Calculated properties

At the ωB97M-V/C-PCM//B3LYP-D4 with no outer waters level, the aqueous equilibrium [Cd(C6H4O2)(H2O)3] + C6H4O2²⁻ ⇌ [Cd(C6H4O2)2(H2O)2]²⁻ + H2O (ligand, in any protonation state: catecholate) (remark: the same calculation in ωB97M-V/SMD missed its lab check) shows a log₁₀ K_bind (25 °C) of 22.4.
At the PBE0-D3(BJ)/SMD//B3LYP-D4 with 12 explicit outer waters level, the aqueous complexation reaction Pb(H3SiO4)(H2O)3⁺ + H3SiO4⁻ = Pb(H3SiO4)2(H2O)2⁰ + H2O (ligand, in any protonation state: silicate) (remark: the same calculation in ωB97M-V/SMD missed its lab check; the method's mean absolute error on like measurements is 3.3 log units) shows a log₁₀ K_bind (25 °C) of 3.8.
According to PBE0-D3(BJ)/SMD//B3LYP-D4 with 12 explicit outer waters, the ligand substitution reaction [In(C6H5N3)(H2O)5]³⁺ + C6H5N3 → [In(C6H5N3)2(H2O)4]³⁺ + H2O in water (ligand, in any protonation state: benzotriazole) (remark: the same calculation in ωB97M-V/SMD missed its lab check; the method's mean absolute error on like measurements is 3.3 log units) has a log₁₀ K_bind (25 °C) of 1.8.
According to PBE0-D3(BJ)/SMD//B3LYP-D4 with 12 explicit outer waters, the aqueous equilibrium [Cu(H2PO4)2(H2O)3] + H2PO4⁻ ⇌ [Cu(H2PO4)3(H2O)2]⁻ + H2O (ligand, in any protonation state: phosphate) (remark: the same calculation in ωB97M-V/SMD missed its lab check; the method's mean absolute error on like measurements is 3.3 log units; a species may have a lower form) has a log₁₀ K_bind (25 °C) of 2.5.
At the r²SCAN-D4/SMD//B3LYP-D4 with 12 explicit outer waters level, [Sn(C2H8NO)(OH)(H2O)2]²⁺ + C2H7NO ⇌ [Sn(C2H8NO)2(OH)2]²⁺ + H2O in water (ligand, in any protonation state: ethanolamine) (remark: the same calculation in ωB97M-V/SMD missed its lab check; the method's mean absolute error on like measurements is 2.9 log units) shows a log₁₀ K_bind (25 °C) of 1.5.
At the LC-ωPBE-D3(BJ)/SMD//B3LYP-D4 with no outer waters level, the ligand substitution reaction [Bi(NH2OH)(H2O)7]³⁺ + NH2OH → [Bi(NH2OH)2(H2O)6]³⁺ + H2O in water (ligand, in any protonation state: hydroxylamine) (remark: the same calculation in ωB97M-V/SMD missed its lab check; the method's mean absolute error on like measurements is 10.4 log units) shows a log₁₀ K_bind (25 °C) of 3.4.
At the r²SCAN-D4/SMD//B3LYP-D4 with 12 explicit outer waters level, [V(H2O)6]³⁺(aq) + H3SiO4⁻(aq) ⇌ [V(H3SiO4)(H2O)5]²⁺(aq) + H2O (ligand, in any protonation state: silicate) (remark: the same calculation in ωB97M-V/SMD missed its lab check; the method's mean absolute error on like measurements is 2.9 log units) shows a log₁₀ K_bind (25 °C) of 5.6.
According to ωB97M-V/SMD//B3LYP-D4 with 12 explicit outer waters plus a DLPNO-CCSD(T) correction found without them, the aqueous equilibrium [Al(H2O)6]³⁺ + C8H4O4²⁻ ⇌ [Al(C8H4O4)(H2O)4]⁺ + 2 H2O (ligand, in any protonation state: phthalate) (remark: the same calculation in ωB97M-V/SMD missed its lab check; the method's mean absolute error on like measurements is 2.3 log units) has a log₁₀ K_bind (25 °C) of 6.9.
According to ωB97M-V/SMD//B3LYP-D4 with no outer waters, the aqueous equilibrium [Rh(H2O)6]³⁺ + C2H8N2 ⇌ [Rh(C2H8N2)(H2O)4]³⁺ + 2 H2O (ligand, in any protonation state: ethylenediamine) (remark: this method missed its lab check; the method's mean absolute error on like measurements is 9.3 log units) has a log₁₀ K_bind (25 °C) of 32.8 and a standard-state reaction Gibbs free energy (25 °C) of -187.3 kJ/mol.
At the PBE0-D3(BJ)/SMD//B3LYP-D4 with 12 explicit outer waters level, the displacement of one H2O from aqueous [Cr(H2O)6]³⁺ by Br⁻ to form [CrBr(H2O)5]²⁺ (remark: the same calculation in ωB97M-V/SMD missed its lab check; the method's mean absolute error on like measurements is 3.3 log units) shows a log₁₀ K_bind (25 °C) of -2.3.
At the ωB97M-V/SMD//B3LYP-D4 with 12 explicit outer waters plus a DLPNO-CCSD(T) correction found without them level, the aqueous complexation reaction Pt(C2H3O2)(H2O)3⁺ + C2H3O2⁻ = Pt(C2H3O2)2(H2O)2⁰ + H2O (ligand, in any protonation state: acetate) (remark: the same calculation in ωB97M-V/SMD missed its lab check; the method's mean absolute error on like measurements is 2.3 log units) shows a log₁₀ K_bind (25 °C) of 3.5.
According to r²SCAN-D4/SMD//B3LYP-D4 with no outer waters, the aqueous-phase ligand exchange [Ce(C6H4O2)(H2O)7]⁺ + C6H4O2²⁻ → [Ce(C6H4O2)2(H2O)4]⁻ + 3 H2O (ligand, in any protonation state: catecholate) (remark: the same calculation in ωB97M-V/SMD missed its lab check; the method's mean absolute error on like measurements is 10.1 log units; Ce's f orbital was held fixed, which can move it by several kJ/mol) has a log₁₀ K_bind (25 °C) of 17.6.